Computed values

| Compound | Space group | System | Theory | Remark | E_f [eV] |
|---|---|---|---|---|---|
| Hf2ZrS2Se4 | - | neutral S antisite on the Se site (next to 2 Hf and 1 Zr) in a sheet, 27-atom supercell, referenced to the pure elements | HSE06 | doubtful: it includes the strain energy of another functional's geometry | -0.26 |
| rhombohedral Sc4Rh2CuZn | R-3m, no. 166 | neutral Sc vacancy (8-fold site), 32-atom supercell, referenced to the pure elements | BEEF-vdW | doubtful: it includes the strain energy of another functional's geometry | 2.12 |
| USn3 | P4/mmm | neutral U vacancy, 32-atom cell, U-rich | mBEEF | doubtful: it includes the strain energy of another functional's geometry | 0.27 |
| triclinic Re4Al11 | P-1, no. 2 | neutral interstitial C atom, in the rhenium-rich limit, using a cell of 30 atoms | LDA | doubtful: it includes the strain energy of another functional's geometry | 1.42 |
| trigonal Cd3S2Te | P3m1, no. 156 | neutral S vacancy (site 1 of 2), 24-atom supercell, referenced to the pure elements | LDA | doubtful: it includes the strain energy of another functional's geometry | 3.33 |
| Ba2AuCu3As4 | P-4m2 | neutral Au-on-Cu antisite (4-fold site), 40-atom cell, from the pure elements | r2SCAN | - | -0.03 |
| CaZnAsH | R-3m | neutral Ca interstitial, 56-atom cell, from the pure elements | PBEsol | - | 1.94 |
| monoclinic Cd4S3Te | Pm, no. 6 | neutral S antisite on the Te site, 32-atom supercell, referenced to the pure elements | TM | doubtful: it includes the strain energy of another functional's geometry | -0.64 |